* MgUHf22O24N16 (P1): r2SCANh magnetization M 0.0 μB per atom
* trirutile nickel tantalate: DFT-HSE06 theoretical band-gap energy 4.4 eV
* NiZnNa₂O₄ (C2/c): DFT-r2SCAN O vacancy formation energy E_vac at the surface 1.08 eV
* Cs₁₀As₂S₃ (P4/mmm): HSE06+D3 theoretical smallest valence-to-conduction band separation at the same k-point 0.96 eV, theoretical band gap in the presence of spin-orbit coupling 0.64 eV, calculated density 4.34 g/cm³, decomposition energy (negative if stable) 133 meV atom⁻¹
* GdCsF₄ (Pmma): DFT-r2SCAN G-modulus 17 GPa, E-modulus 45 GPa
* AlIr₅Mg₂B₂ (P4/mbm): DFT-r2SCAN magnetization M 0.0 μB per atom
* NiCuAs2 (P-3m1): DFT-r2SCAN G-modulus 40 GPa, E-modulus 108 GPa
* Mn₂GeO₆ (P4₂/mnm), element: Mn: PBEsol+U+V mean Hubbard parameter U from linear-response calculations 7.68 eV, average intersite interaction V with the ligands from linear-response theory 1.31 eV, d-state share of the valence band edge calculated with PBEsol+U+V 0.00 %
* Al₃Ga₃Au₄Ag₂O₁₂ (C2/m), spin-restricted: DFT-HSE06 ΔEf -1.6 eV atom⁻¹
* Cu₃PSe₃S (Pmn2₁), H in an interstitial position: r2SCAN, against HSE06's band edges donor energy level below the bottom of the conduction band 0.73 eV, acceptor level above the VBM 0.64 eV, depth of the deepest CTL from the closest band edge 0.64 eV, formation energy of interstitial H⁺ with the Fermi level at the valence band maximum 1.24 eV
* ordered Sn₀.₅Ge₀.₅Te (P2₁/c): DFT-r2SCAN bulk modulus K 19 GPa
* HfLa₂ (I4/mmm): r2SCAN+rVV10 G-modulus 22 GPa, E-modulus 56 GPa